Simulation summary

When orthorhombic ThSn2 [Cmcm] (element: Sn) is calculated with PBEsol, harmonic, the root-mean-square displacement of Sn along one axis at 298 K by PBEsol is 0.090 Å. When ZrRuSn [P-62m] (element: Sn) is calculated with PBEsol, harmonic, the root-mean-square displacement of Sn along one axis at 298 K by PBEsol is 0.071 Å. We ran PBEsol, harmonic on TaNbSn [Cmcm] (element: Sn) and found that its root-mean-square displacement of Sn along one axis at 298 K by PBEsol is 0.065 Å. We ran PBEsol, harmonic on tetragonal Hf2CoCuSn2 [I-42d] (element: Sn) and found that its root-mean-square displacement of Sn along one axis at 298 K by PBEsol is 0.065 Å.